| crystal | space group | system | theory | result |
|---|---|---|---|---|
| Y6Ni20P13(21-30) surface | P-6, No. 174 | YNiP-terminated, with NiP and P beneath and, on the other side, YNi-terminated, with Y beneath | r²SCAN | mean surface energy 1.81 J/m²; mean tensile surface stress averaged over directions 0.7 N/m |
| ScPtSi(1 0 0) surface | Pnma, No. 62 | PtSi-terminated, with PtSi beneath and, on the other side, terminated by 2 Sc, with PtSi beneath | r²SCAN | mean surface energy 1.84 J/m²; mean tensile surface stress averaged over directions 1.1 N/m |
| CaLa2C(0001) surface | P-3m1, No. 164 | Ca-terminated, with La beneath and, on the other side, La-terminated, with C beneath | r²SCAN | mean surface energy 0.50 J/m²; mean tensile surface stress averaged over directions 0.4 N/m |
| Y6C3S2(0 0 1) surface | C2/m, No. 12 | terminated by 2 S, with 3 Y beneath and, on the other side, terminated by 3 Y, with 3 C beneath | r²SCAN | mean surface energy 1.54 J/m²; mean tensile surface stress averaged over directions -0.2 N/m |
| La2Pd3AuSn2(0001) surface | P3m1, No. 156 | terminated by half a layer of Au, with La beneath and, on the other side, terminated by half a layer of Au, with Sn beneath | r²SCAN | mean surface energy 1.01 J/m²; mean tensile surface stress averaged over directions 1.1 N/m |
| Sr3Al2NbO9 | P-3m1 | (01-11) surface, ending in Sr3O3 over Al2NbO6 and, on the other side, ending in Al2NbO6 over Sr3O3 | r²SCAN | mean surface energy 1.29 J/m²; mean tensile surface stress averaged over directions 3.1 N/m |
| HoCo2Ge2(1 0 1) surface | I4/mmm, No. 139 | Ho-terminated, with Co beneath and, on the other side, Co-terminated, with Ge beneath | r²SCAN | mean surface energy 1.87 J/m²; mean tensile surface stress averaged over directions 0.3 N/m |
| Y3Ru4Ge13(1 0 0) surface | Pm-3n, No. 223 | terminated by YGe3 (out of Y2Ge5), with 2 Ge beneath and, on the other side, terminated by YGe2 (out of Y2Ge5), with 2 Ge beneath | r²SCAN | mean surface energy 1.25 J/m²; mean tensile surface stress averaged over directions 0.7 N/m |
| double perovskite tricalcium tellurate(0 0 1) surface | - | O-terminated, with O and CaTe beneath and, on the other side, O-terminated, with Ca beneath | r²SCAN | mean surface energy 1.28 J/m²; filled surface states above valence top 0.71 eV; empty surface states below conduction bottom 1.34 eV; mean tensile surface stress averaged over directions 0.4 N/m |
| silver gallium ditelluride(1 0 1) surface | I-42d, No. 122 | Te-terminated, with Ga beneath and, on the other side, Ag-terminated, with Te beneath | r2SCAN+rVV10 | mean surface energy 0.43 J/m²; mean tensile surface stress averaged over directions 0.1 N/m |
| Mn2TaS6(2 0 -3) surface | C2/m, No. 12 | S-terminated, with S, TaS (out of TaS2), MnS (out of MnS2) and MnS2 beneath and, on the other side, terminated by S (out of MnS2), with S (out of TaS2), S, Mn, S, Mn and TaS2 beneath | r2SCAN+rVV10 | mean surface energy 0.32 J/m²; mean tensile surface stress averaged over directions 0.2 N/m |
| FeGa | R-3m | (10-11) surface, ending in 2 Ga over FeGa2 and, on the other side, ending in Fe over Fe2Ga | r²SCAN | mean surface energy 1.49 J/m²; mean tensile surface stress averaged over directions 2.3 N/m |
| La7GdO12(0 1 1) surface | I2_12_12_1, No. 24 | Gd-terminated, with 3 O beneath and, on the other side, LaO2-terminated, with O, 2 La, O, LaO2 and La4O6 beneath | r²SCAN | mean surface energy 0.96 J/m²; filled surface states above valence top 0.34 eV; empty surface states below conduction bottom 0.43 eV; mean tensile surface stress averaged over directions 0.1 N/m |
| MnFe4Si3(1 0 0) surface | Amm2, No. 38 | Mn2FeSi3-terminated, with 2 Fe beneath and, on the other side, terminated by 2 Fe, with Fe3Si3 beneath | r²SCAN | mean surface energy 1.83 J/m²; mean tensile surface stress averaged over directions 0.9 N/m |
| full-Heusler Ni2TiIn(1 1 1) surface | - | Ti-terminated, with Ni beneath and, on the other side, Ni-terminated, with In beneath | r²SCAN | mean surface energy 1.99 J/m²; mean tensile surface stress averaged over directions 1.0 N/m |
| 413 MAX phase AlTi4N3(0001) surface | - | Al-terminated, with Ti beneath and, on the other side, Ti-terminated, with N beneath | r²SCAN | mean surface energy 2.47 J/m²; mean tensile surface stress averaged over directions 1.7 N/m |
| NiIr3O6(0 0 1) surface | P2/m, No. 10 | terminated by 2 O, with NiIr beneath and, on the other side, Ir2O2-terminated, with 2 O beneath | r²SCAN | mean surface energy 1.72 J/m²; mean tensile surface stress averaged over directions 0.0 N/m |
| BaBi2F8 | C2/m | (001) surface, ending in BaF2 over F and, on the other side, ending in F over 2 F | r²SCAN | mean surface energy 0.45 J/m²; empty surface states below conduction bottom 0.18 eV; mean tensile surface stress averaged over directions -0.1 N/m |
| Fe2NiPd(1 0 0) surface | P4/mmm, No. 123 | FeNi-terminated, with FePd beneath and, on the other side, FePd-terminated, with FeNi beneath | r²SCAN | mean surface energy 2.24 J/m²; mean tensile surface stress averaged over directions 2.0 N/m |
| pyrochlore Lu2V2O7(1 1 1) surface | - | terminated by 3 O, with O beneath and, on the other side, terminated by 3 O, with LuV3 beneath | r²SCAN | mean surface energy 0.97 J/m²; mean tensile surface stress averaged over directions 2.2 N/m |
| Y3Ir2PdIn2Sn(0 1 0) surface | Amm2, No. 38 | terminated by half a layer of In, with Ir beneath and, on the other side, terminated by half a layer of In, with YPdSn beneath | r²SCAN | mean surface energy 1.36 J/m²; mean tensile surface stress averaged over directions 1.0 N/m |
| Ti8C2N3 | C2/m | (001) surface, ending in 4 Ti over C2N2 and, on the other side, ending in N over 4 Ti | r²SCAN | mean surface energy 2.50 J/m²; mean tensile surface stress averaged over directions 0.7 N/m |
| Zr3AsN | Cmcm | (001) surface, ending in Zr over N and, on the other side, ending in ZrAs over Zr | r²SCAN | mean surface energy 1.99 J/m²; mean tensile surface stress averaged over directions 2.3 N/m |
| BiInS2(0001) surface | R-3m, No. 166 | terminated by half a layer of S, with In beneath and, on the other side, terminated by half a layer of S, with Bi beneath | r2SCAN+rVV10 | mean surface energy 0.98 J/m²; mean tensile surface stress averaged over directions 0.0 N/m |
| IrCuAl2(0 1 0) surface | Cmme, No. 67 | IrAl-terminated, with CuAl beneath and, on the other side, CuAl-terminated, with IrAl beneath | r²SCAN | mean surface energy 2.13 J/m²; mean tensile surface stress averaged over directions 3.0 N/m |
| Mn5Si3-type pentatitanium trisilicide(10-11) surface | - | Si-terminated, with Ti beneath and, on the other side, terminated by 2 Ti, with Si beneath | r²SCAN | mean surface energy 2.39 J/m²; mean tensile surface stress averaged over directions 1.5 N/m |
| Li7NbO6(0001) surface | R3, No. 146 | terminated by 3 Li, with 3 O and Li beneath and, on the other side, terminated by 3 Li, with 3 O and Nb beneath | r²SCAN | mean surface energy 0.63 J/m²; mean tensile surface stress averaged over directions 1.4 N/m |
| Y2Cr2Si2C(1 0 0) surface | C2/m, No. 12 | terminated by half a layer of Y, with C beneath and, on the other side, terminated by half a layer of Y, with Si beneath | r²SCAN | mean surface energy 2.01 J/m²; mean tensile surface stress averaged over directions 0.4 N/m |
| CaCo2GeSi | I4mm | (101) surface, ending in half a plane of Ca over Co and Ge and, on the other side, ending in half a plane of Ca over Co | r²SCAN | mean surface energy 1.83 J/m²; mean tensile surface stress averaged over directions 0.8 N/m |
| YPd5Al2 | I4/mmm | (103) surface, ending in half a plane of Al over Pd | r²SCAN | mean surface energy 1.79 J/m²; mean tensile surface stress averaged over directions 0.8 N/m |
| Ag2HgGeSe4(1 0 1) surface | I-42m, No. 121 | terminated by half a layer of Hg, with Se beneath | r2SCAN+rVV10 | mean surface energy 0.37 J/m²; mean tensile surface stress averaged over directions 0.0 N/m |
| LaRh3Ga2(10-10) surface | P6/mmm, No. 191 | Ga-terminated, with 2 Rh beneath and, on the other side, LaRh-terminated, with Ga beneath | r²SCAN | mean surface energy 1.67 J/m²; mean tensile surface stress averaged over directions 0.9 N/m |